Computed values

When TiO (Pm-3m) (no spin) is calculated with r2SCAN+U, the density is 4.73 g/cm³ and the states at Fermi level is 0.936 per eV per atom. When TiO (NaCl type, Fm-3m) is measured, the density is 4.93 g/cm³ (vacancies on both sublattices). We ran r2SCAN on MnMoC (P4/mmm) and found that its density is 7.48 g/cm³, its energy above competing phases is 137 meV/atom, its cohesive energy is 5.47 eV/atom and its states at Fermi level is 0.53 per eV per atom. We ran r2SCAN on AuNaF2 (R-3m) and found that its density is 7.17 g/cm³ and its cohesive energy is 3.45 eV/atom. When NaBi2VO6 (Cc) is calculated with r2SCAN+rVV10, the density is 6.54 g/cm³, the energy above competing phases is 27 meV/atom and the cohesive energy is 4.76 eV/atom. When Sc3B4C (Cm) is calculated with r2SCAN, the density is 3.69 g/cm³, the energy above competing phases is 48 meV/atom, the cohesive energy is 6.33 eV/atom and the states at Fermi level is 0.24 per eV per atom. When Ga2MgGeO6 (P-1) is calculated with r2SCAN, the density is 5.18 g/cm³, the energy above competing phases is 5 meV/atom and the cohesive energy is 5.05 eV/atom. We ran r2SCAN+U on CrFe3O6 (Cm) and found that its density is 4.79 g/cm³. We ran r2SCAN on Zn2Ru3MnMo2 (Pn-3m) and found that its density is 10.08 g/cm³, its energy above competing phases is 45 meV/atom, its cohesive energy is 4.61 eV/atom and its states at Fermi level is 0.35 per eV per atom. When Mo2ScN3 (C2/c) is calculated with r2SCAN, the density is 7.40 g/cm³, the energy above competing phases is 14 meV/atom and the cohesive energy is 6.02 eV/atom. When Ni2La5SrN6 (P4/nmm) is calculated with r2SCAN, the density is 6.58 g/cm³, the energy above competing phases is 20 meV/atom, the cohesive energy is 5.47 eV/atom and the states at Fermi level is 0.39 per eV per atom. We ran r2SCAN+U on MnOs2O6 (Pbcn) and found that its density is 9.03 g/cm³ and its energy above competing phases is 34 meV/atom. We ran r2SCAN on GdZrO4 (P-1) and found that its density is 6.26 g/cm³, its energy above competing phases is 70 meV/atom and its cohesive energy is 6.90 eV/atom. We ran r2SCAN on SnPd (P213) (no spin) and found that its density is 9.99 g/cm³, its cohesive energy is 4.04 eV/atom and its states at Fermi level is 0.167 per eV per atom. When TaNF2 (P21/c) is calculated with r2SCAN+rVV10, the density is 8.22 g/cm³, the energy above competing phases is 3 meV/atom and the cohesive energy is 6.34 eV/atom. We ran r2SCAN+rVV10 on Mo2Sb3P2 (Imm2) and found that its density is 6.98 g/cm³, its energy above competing phases is 134 meV/atom, its cohesive energy is 4.21 eV/atom and its states at Fermi level is 0.55 per eV per atom. We ran r2SCAN+rVV10 on SnTiAs2 (P-3m1) (no spin) and found that its density is 6.45 g/cm³, its cohesive energy is 4.08 eV/atom and its states at Fermi level is 0.495 per eV per atom. We ran r2SCAN on Co3Be (P4/mmm) and found that its density is 7.80 g/cm³, its cohesive energy is 4.56 eV/atom and its states at Fermi level is 0.629 per eV per atom. We ran r2SCAN on BeCaO2 (I-42d) and found that its density is 3.33 g/cm³, its energy above competing phases is 187 meV/atom and its cohesive energy is 5.80 eV/atom. We ran r2SCAN+U on RuSiO5 (C2/m) and found that its density is 3.45 g/cm³ and its energy above competing phases is 111 meV/atom. We ran r2SCAN on RuGd2O5 (C2) and found that its density is 7.93 g/cm³, its energy above competing phases is 127 meV/atom and its cohesive energy is 6.27 eV/atom. We ran r2SCAN+rVV10 on HBO2 (Pca21) and found that its density is 2.68 g/cm³, its energy above competing phases is 35 meV/atom and its cohesive energy is 5.59 eV/atom. Experiment gives HBO2 (cubic, P-43n) a density of 2.486 g/cm³ (298 K). We ran r2SCAN+U+rVV10 on Mg3Co9Si16O39CNF9 (P1) and found that its density is 2.88 g/cm³ and its energy above competing phases is 49 meV/atom. When hexagonal TcBaO3 is calculated with r2SCAN, the density is 6.94 g/cm³, the energy above competing phases is -73 meV/atom and the cohesive energy is 5.78 eV/atom. When In7Co3 (Im-3m) is calculated with r2SCAN, the density is 8.16 g/cm³, the energy above competing phases is 49 meV/atom, the cohesive energy is 3.06 eV/atom and the states at Fermi level is 0.40 per eV per atom. We ran r2SCAN on ScGaO2 (P-3) and found that its density is 4.72 g/cm³, its energy above competing phases is 125 meV/atom, its cohesive energy is 5.87 eV/atom and its states at Fermi level is 0.08 per eV per atom. We ran r2SCAN+U+rVV10 on Ba8CaCdSc2Ru2Mo2O24 (Pmm2) and found that its density is 6.32 g/cm³ and its energy above competing phases is 4 meV/atom. When Cu3ScIr2O6 (P63/mcm) is calculated with r2SCAN, the density is 8.18 g/cm³ and the cohesive energy is 5.15 eV/atom. We ran r2SCAN on CuAg2PS4 (I-4) and found that its density is 4.57 g/cm³, its energy above competing phases is 7 meV/atom and its cohesive energy is 3.40 eV/atom. We ran r2SCAN on CuIn3Si2 (P-3m1) and found that its density is 5.79 g/cm³, its energy above competing phases is 109 meV/atom, its cohesive energy is 3.33 eV/atom and its states at Fermi level is 0.27 per eV per atom. When Mg2B5 (P6/m) is calculated with r2SCAN, the density is 2.57 g/cm³, the cohesive energy is 5.05 eV/atom and the states at Fermi level is 0.179 per eV per atom. We ran r2SCAN on TiCu3Au2 (P4/mmm) and found that its density is 12.24 g/cm³, its energy above competing phases is 72 meV/atom, its cohesive energy is 4.04 eV/atom and its states at Fermi level is 0.41 per eV per atom. We ran r2SCAN+rVV10 on Pb3S (P4/nmm) (no spin) and found that its density is 9.44 g/cm³, its cohesive energy is 3.39 eV/atom and its states at Fermi level is 0.272 per eV per atom.